DFT results

Compound  Case  Functional  Remark  Result
an adlayer of N(CH3)2 on Si-terminated C49-TiSi2(021) (axes a < c < b)  1.36 nm² cell  r2SCAN+rVV10//rev-vdW-DF2  not checked against measurements  mean formation energy per adsorbate (5.2 per nm², against CH4(g), NH3(g) and H2(g)) 1.49 eV; mean formation energy per adsorbate (5.9 per nm², against CH4(g), NH3(g) and H2(g)) 1.72 eV
transfer of SiCl3 from adsorbed cyclo[C(CH3)(SiCl3)CHCHCHCH] to the Si-terminated (011) face of PtSi (axis order b < a < c) to leave an adsorbed MeCp ligand  -  harmonic transition-state theory on rev-vdW-DF2  this method missed its lab check on barriers; further bonds break past the saddle  log10 of the forward rate constant in s⁻¹ (200 °C) -6.5; log10 of the forward rate constant in s⁻¹ (300 °C) -2.8; log10 of the forward rate constant in s⁻¹ (400 °C) -0.3; log10 of the backward rate constant in s⁻¹ (300 °C, per site at unit coverages) -9.5; log10 of the reaction probability per collision from the gas (300 °C) -6.6